Calculated properties

Mg2BeCd2Te5 (R3m), arsenic atom occupying a tellurium lattice site (site 2 of 5), 6.67% As substitution | HSE06+D3(BJ) (remark: doubtful) | net spin magnetic moment per cell 0.000 Bohr magnetons | max. atomic spin moment m_s 0.000 Bohr magnetons
TlScS2 (P63/mmc), tin atom occupying a scandium lattice site, (0001)-oriented, in-plane biaxial strain of +1%, 1 of 8 sites doped | DFT-LDA (remark: doubtful: the moment doesn't fit the electron count, so bands are partly filled on this k-mesh) | net spin magnetic moment per cell 0.593 Bohr magnetons | max. atomic spin moment m_s 0.138 Bohr magnetons
SnSi3O8 (Cmmm), N substituting for O (next to 2 Si and 1 Sn), 3.12% N | PBE+D3 | net spin magnetic moment per cell 1 Bohr magnetons | max. atomic spin moment m_s 0.837 Bohr magnetons
willemite-II Si3N4 (I-43d), C substituting for N, 1 in 16 | DFT-LDA | net spin magnetic moment per cell 1 Bohr magnetons | max. atomic spin moment m_s 0.479 Bohr magnetons